First-principles data

| Compound | Symmetry | Case | Theory | Unrelaxed formation energy [eV] |
|---|---|---|---|---|
| NdCrS$_{3}$ | Pnma | point defect V$_{\mathrm{Nd}}$[0], under neodymium-rich conditions | r²SCAN | 7.56 |